First-principles data

the (100) epsilon-Au3In surface (9.4 Å thick film) was studied in LDA (remark: doubtful: it includes the strain energy of another functional's geometry), where its surface energy equals 1.05 J/m2. Within PBEsol, the (11-20) Ca2NH surface (space group #164) (10.4 Å thick film) is found to have an ionization energy of 2.54 eV.